Computed values

When V2O5 (vanadium(V) oxide) in Cc is calculated with r²SCAN+rVV10, the formation energy is -2.48 eV per atom. Experiment gives V2O5 (orthorhombic, Pmmn) a formation enthalpy of -1551 kJ/mol (298 K).
When the Hf-W-Tc-Os compound Hf2WTc2Os in P4/mmm is calculated with r²SCAN, the density is 15.63 g/cm³, the energy above competing phases is 8 meV/atom, the cohesive energy is 7.39 eV/atom and the states at Fermi level is 0.22 per eV per atom.